Computed values

* Hf2O(PO4)2 (space group Cmce), O and P on each other's sites, charge: 0: r2SCAN (remark: ends as another defect, in which an exchanged atom lies far from the site that it was given) energy required to interchange two atoms on nearby lattice sites 12.39 eV
* intermetallic Os2Al3 (space group No. 139), (101) surface plane, terminated by half a plane of Al over Al and Os: r2SCAN WF 4.4 eV
* intermetallic YHf2Sn (space group No. 63), (001) surface plane, terminated by YHf2Sn over YHf2Sn: r2SCAN γ_surf 1.7 J m-2
* CaCu2F8 (space group I422), (101) surface, ending in F over F, from the bulk band edges: r2SCAN EA 8.3 eV
* titanium rhodium nitride (Ti3RhN) (space group No. 63), neutral Va_{Ti} center, Wyckoff 4c, x = 0, y = 0.05, z = 0.25, titanium-rich: r2SCAN ΔEf 3.7 eV
* orthorhombic Ru2Ge3, self-localized hole: r2SCAN (remark: no self-trapped carrier was found) EST 0.00 eV
* HfZrO4 (space group Pc), Y on Zr's site next to Y on Zr's site, an ordered alloy: PBE0 (remark: the host may rearrange around Y_Zr–Y_Zr(+1); the host may rearrange around Y_Zr(+1)) binding energy (> 0 is attractive) for (Y_{Zr}–Y_{Zr})^{+} formed from Y_{Zr}^{0} + Y_{Zr}^{+} 0.90 eV
* intermetallic La2MgGa7 (space group No. 115), (001) surface plane, terminated by half a plane of Ga over La and, on the other side, terminated by half a plane of Ga over MgGa: r2SCAN averaged surface energy E_surf 1.03 J m-2, mean surface stress (fxx + fyy)/2 (tension positive) 1.2 N/m
* sapphire (alumina), nearest-neighbor Cl_{O}–N_{O} pair: HSE06 (remark: Cl_O–N_O(+4) may not be converged; the host may rearrange around Cl_O–N_O(+4)) metastable (4+/3+) transition level above the valence band 0.86 eV, metastable (4+/3+) transition level below the conduction band 7.24 eV
* intermetallic Y2Co3Al9 (space group No. 63), (100) surface plane, terminated by CoAl2 over Y: r2SCAN directionally averaged tensile surface stress 1.7 N/m
* zirconium niobium carbide (ZrNbC2) (space group No. 166), (10-11) surface plane, terminated by C over Nb: r2SCAN WF 5.4 eV
* Mg2SiSe4 (space group No. 62), F_{Se} center, 4c position, (x, y, z) = (0.41, 0.25, 0.26), growth chemical potentials minimizing the defect's E_form: r²SCAN with HSE06 band edges formation energy at the VBM for charge state +1 -0.12 eV, formation energy at the VBM for charge state 0 2.12 eV, formation energy at the VBM for charge state -1 3.86 eV